First-principles data

According to HSE06 on r2SCAN geometries, a Zn atom (bonded to 4 O; 3.29 Å from the defect) at an O vacancy holding two H (charge +2; as one H on metal and a hydroxyl; the missing O was bonded to 1 In, 1 Ga and 1 Zn; nearest metals Zn at 1.9 Å, In at 2.1 Å, Ga at 2.7 Å, Zn at 3.4 Å and Zn at 3.4 Å) in low-density amorphous InGaZnO4 (5.53 g/cm³) (remark: such values missed their lab check; a learned potential made the glass) has a ⁶⁷Zn quadrupolar coupling constant C_Q of 29.0 MHz.